First-principles data

Calculations on cleavage through a sheet of Sb on Cu sites in the (100) plane of Cu in Fm-3m (3.92 Sb per nm² or 1 per 4 primitive cells of the plane, neutral cell, cut between atomic planes 1.79 Å apart) with PBEsol on rescaled r²SCAN geometries (remark: not checked against measurements) yield a relaxed work of separation (both faces together) of 2.50 J/m².

With HSE06 on r²SCAN geometries, we obtain for an O atom (bonded to 1 In and 2 Ga; 3.34 Å from the defect) at interstitial H (charge -1; as a hydroxyl; nearest metals Zn at 2.4 Å, In at 2.7 Å, Ga at 2.7 Å, Zn at 2.7 Å and In at 2.8 Å) in amorphous In-Ga-Zn oxide (In:Ga:Zn = 1:3:2) (remark: such values missed their lab check; a learned potential made the glass; metals trap two of the electrons, and in HSE06 such forms are almost never as stable as charge +1; includes a lasting rearrangement of the glass) a quadrupole coupling C_Q of ¹⁷O of 4.06 MHz.

Calculations on an interstitial C atom in zinc-blende AlP in #216 with HSE06 hybrid DFT (remark: a lower state may be missing; this method missed its lab check on levels) yield a zero phonon line (electron capture at charge +1) of 1.43 eV, a relaxation energy (electron capture at charge +1) of 0.35 eV, a mean phonon energy (electron capture at charge +1) of 68 meV, a lower bound on the Huang Rhys factor (electron capture at charge +1) of 5.1, a classical barrier to nonradiative capture (electron capture at charge +1) of 0.85 eV and an emission peak if radiative (electron capture at charge +1) of 1.08 eV.

Calculations on an interstitial H atom next to an interstitial H atom in zinc-blende InP in #216 (charge 0, atom: In with 4 P at 2.54 to 2.59 Å, 2.4 Å from the defect) with r²SCAN ΔSCF (remark: such values missed their lab check, which had only other elements; one k-point can split like atoms by about 0.3 eV) yield a core-level In 3d binding-energy shift (relative to the perfect crystal) of 0.02 eV, an initial-state part of the In 3d shift (relative to the perfect crystal) of 0.02 eV and a final-state (screening) part of the In 3d shift (relative to the perfect crystal) of 0.00 eV.

Calculations on hydrogen interstitial (H_i) in amorphous Ga-Zn oxide with Ga:Zn = 2:1 (168-atom supercell, sample 3) with HSE06 hybrid DFT (remark: a learned potential made the glass; the activation energy is too high, to judge by measurements) yield a long-range migration barrier from the deepest site (charge +1) of 1.43 eV.

With binary-encounter-Bethe (BEB) theory on Hartree-Fock orbitals with an ωB97M-V threshold, we obtain for gaseous SiH2(nBu) (name: butyldihydridosilicon) (remark: not checked against measurements) a peak total electron-impact ionization cross section of 14.8 Å² and an electron energy at the peak of the ionization cross section of 70 eV.

With r²SCAN-D4//PBE0-D3(BJ), we obtain for the gas-phase reaction ReF6 + NH3 → ReF5(NH2) + HF (remark: not checked against measurements; spin-orbit coupling is treated only roughly) a reaction enthalpy at 298 K of -7.8 kJ/mol.

Calculations on Ca on the C site in 3C-SiC (charge state +3, 1 unpaired electron, off-center Ca, free-carrier scattering neglected, defect concentration 1×10²⁰ cm⁻³, T = 300 K, RTA) with PBEsol (partly with r²SCAN force constants) + T-matrix and Boltzmann transport (remark: the same calculation in r2SCAN missed its lab check on dopants that give free carriers; the defect's scattering is probably a little low; leaves out scattering by the defect's spin or reorientation; may not be converged in the phonon mesh; from a small supercell, whose images affect the defect strongly) yield a phonon frequency (below which 50% of the heat is carried) of 1.8 THz and a phonon mean free path (below which 50% of the heat is carried) of 3100 nm.

With transition-state theory on rev-vdW-DF2//r²SCAN+rVV10, we obtain for the reaction [C4H9S]* + HfI4 → I* + [C4H9S]HfI3 at a full inhibitor layer of butanethiol (bound by BuSH + OH* → C4H9S* + H2O; 3.3 per nm²) on a-HfO₂ with an OH site density of 6.7 sites/nm² (1.19 nm² periodic slab, gas held at 10 Pa) (remark: not checked against measurements; from a constrained structure, not a true saddle; one patch of a glass that a learned potential made; with estimated vibrations) a Arrhenius activation energy of the reaction from the adsorbed state (250 °C) of 0.64 eV, a log10 of the rate constant of the reaction from the adsorbed state in s⁻¹ (250 °C) of 7.0 and a log10 of the reaction probability per collision (250 °C) of -2.6.

With rev-vdW-DF2, we obtain for Cr substituting for Zr in free-standing monolayer 1T-ZrSe₂ (remark: depends on the cell's size; a lower bound, as the guest's own compounds aren't counted; not checked against measurements) a formation energy when neutral (Zr-rich, with Cr from bcc Cr) of 3.10 eV and a formation energy when neutral (Se-rich, with Cr from bcc Cr) of -0.79 eV.

With LAK on r²SCAN geometries, we obtain for an O atom (bonded to 2 In, 2 Ga and 1 Zn; 3.41 Å from the defect) at interstitial H (charge +1; as a hydroxyl; nearest metals Ga at 2.5 Å, In at 2.5 Å, In at 2.6 Å, Ga at 2.7 Å and In at 2.8 Å) in amorphous InGaZnO_x (In/Ga/Zn molar ratio 4/2/3) (remark: such values missed their lab check; a learned potential made the glass) a quadrupole coupling C_Q of ¹⁷O of -2.60 MHz.

Calculations on Hf(NEtMe)4 adsorbed on W(110), with half a layer of O in threefold hollows (2×1) (intact molecule, surface coverage 0.59 nm^-2) with rev-vdW-DF2 (remark: partly dissociated, with a bond stretched by over 18%; at best metastable, as a reacted form is lower in r2SCAN+rVV10) yield a shortest bond from adsorbate Hf to surface O of 2.22 Å.